Calculated properties

AgCu2BiF8 (space group I-4) by HSEsol -> calculated gap between filled and empty levels 3.042 eV, largest spin moment on one atom 0.820 μB